DFT results

V2WSi6 [C222, No. 21], (001) face, 6.4 Å film
functional: DFT-HSE06
remark: doubtful: it includes the strain energy of another functional's geometry
surface energy: 2.4 J/m²

CrAl2, (001) film, about 12 Å thick, with In for the outermost Al
functional: DFT-HSE06
remark: doubtful
work function φ: 4.4 eV

Mg3LaY2Ir3 [Amm2, No. 38], (010) face, 6.3 Å film
functional: HSE12
remark: doubtful: it includes the strain energy of another functional's geometry
surface energy: 1.3 J/m²

WTe2, Se replacing Te in a sheet, 7.14% Se
functional: DFT-r2SCAN
remark: doubtful
conduction band minimum below the vacuum level: 3.8 eV

L11 PtCu [R-3m], Cr substituting for Cu, 1 in 16
functional: DFT-HSE06
remark: doubtful
net spin magnetisation per cell: 3.799 μ_B

Ag2Al [C2/c], (110) surface, 8.2 Å film
functional: DFT-r2SCAN
remark: doubtful: a label or description may not fit the structure that was computed
work function φ: 4.3 eV

LaYInGa [F-43m, No. 216]
functional: DFT-PBEsol
C44: 48.87 GPa
Hill-averaged Poisson ratio: 0.292
polycrystalline P-wave velocity: 3.903 km/s
isotropic aggregate V_S: 2.117 km/s
Debye temperature Θ_D from the average sound velocity: 238.1 K

BaPdGe [P2_13, No. 198], (001) face, 10.1 Å film
functional: DFT-HSE06
calculated band gap: 0.0 eV